DFT results

At the PBEsol level, Heusler HfCo2Ga (-1% strain applied along the [111] axis) shows a volume of 13 Å³/atom.
At the BEEF-vdW level, Na3LiSe2 (P-4m2) shows a volume of 25 Å³/atom.